optB88-vdW gives a neutral missing Ba atom (v<sub>Ba</sub>) in tetragonal BaPd<sub>4</sub>SnP<sub>2</sub> [P4/mmm] (32-atom simulation cell, with respect to the elemental phases) (remark: doubtful: it includes the strain energy of another functional's geometry) an E<sub>f</sub> of 3.36 eV.
HSE predicts that tetragonal Rb<sub>4</sub>HfTe<sub>4</sub> [I-42m] has a calculated E<sub>gap</sub> of 3.14 eV.
HSE gives rhombohedral In<sub>3</sub>Al<sub>5</sub>PAs<sub>7</sub> [R3m] a calculated max. energy gap near E<sub>F</sub> of 1.413 eV and a calculated gap between the highest occupied and lowest unoccupied levels of 1.413 eV.
GGA-PBEsol gives substitutional Co on the Si site (Co<sub>Si</sub>) in orthorhombic Mg<sub>2</sub>SiO<sub>4</sub> [Cmc2<sub>1</sub>] (1 of 10 replaced) (remark: doubtful: the cell isn't fully relaxed) a net spin magnetisation per cell of 1 Bohr magnetons and a largest local magnetic moment (spin contribution) of 0.635 Bohr magnetons.